Calculated properties

Q: What does DD-PBE0 give for RuO4 (C2/c) (at 1.5 GPa)?
A: The theoretical smallest valence-to-conduction band gap at the same k-point is 5.134 eV.

Q: What does HSE give for CuAl (Pm-3m) (+2.4% biaxial strain in the (001) plane)?
A: The DOS near EF (about ±0.2 eV) is 0.237 states/eV per atom, the ⟨vF⟩ is 10.28 10⁵ m/s and the mean biaxial stress (tension positive) is -0.485 GPa.

Q: What does PET-OMat-S (machine-learned potential) give for Sn2Si2Ge (R3m) (-2.4% uniaxial strain along [0001])?
A: The minimum optical phonon frequency ω_min at the Γ point (imaginary modes negative) is 35.08 1/cm.

Q: What does r²SCAN give for LiHg2TlSeS3 (Cm)?
A: The hole effective mass mh* harmonically averaged over directions is 0.259 m0, the highest phonon frequency at q = 0 for the cell used in the calculation is 364.1 1/cm and the mixing energy relative to LiHg2TlS4 and LiHg2TlSe4 in the I-42m structure is 1.582 meV atom⁻¹.

Task: estimate the PET-OMAD-S (machine-learned potential) result for NbW4Mo (C2/m) (at 2 GPa) (remark: without LO-TO splitting).
Answer: highest optical phonon frequency at Γ 265 1/cm

Task: estimate the PET-MAD-S 1.6 (machine-learned potential) result for BiSbO4 (I41/a) (remark: doubtful: the cell is unstable against strain in DFT).
Answer: elastic stiffness coefficient c11 202.9 GPa, elastic stiffness coefficient c12 137.1 GPa, elastic stiffness coefficient c13 78.94 GPa, elastic stiffness coefficient c33 172.2 GPa and elastic stiffness coefficient c44 29.05 GPa

Task: estimate the MACE-MPA-0 (machine-learned potential) result for TaNbMn (Imma).
Answer: formation energy from the elements -0.03 eV/atom

Q: What does GGA-PBEsol give for Lu2BiAsO8 (C2) (+2.4% biaxial strain in the (001) plane) (remark: doubtful: the cells may differ in a second way, such as a distortion that only some of them made, so their differences needn't come from the stated change)?
A: The minimum optical phonon frequency ω_min at the Γ point (imaginary modes negative) is 77.06 1/cm and the average electronic part of the relative permittivity is 5.303.

Q: What does HSE give for BaAg2SnS2Se2 (C2) (-1% biaxial strain in the (001) plane)?
A: The theoretical smallest valence-to-conduction band gap at the same k-point is 1.692 eV, the strain energy Es is 0.800 meV atom⁻¹ and the mean biaxial stress (tension positive) is -0.484 GPa.

Task: estimate the MS-B86bl result for CsNa2P (R3m).
Answer: formation energy from the elements -0.27 eV/atom

Q: What does HSE03 give for LuTiN2 (R-3m) (remark: without LO-TO splitting)?
A: The highest optical phonon frequency at Γ is 619 1/cm.

Task: estimate the r²SCAN result for ZrTiN2 (P-6m2).
Answer: cell volume per atom 10.8 Å³/atom

Q: What does r2SCAN+rVV10 give for TlGaTe2 (P3m1)?
A: The formation energy from the elements is -0.23 eV/atom.

Task: estimate the r2SCAN+rVV10 result for WSTe (R3m).
Answer: cell volume per atom 21.7 Å³/atom

Task: estimate the Stillinger-Weber (force field) result for Zn4SSe2Te (I-42m) (-1% uniaxial strain along [001]).
Answer: cell volume per atom 23.5 Å³/atom

Q: What does rVV10 give for WVSe2Te2 (P3m1)?
A: The magnetic moment per atom is 0.15 μB per atom.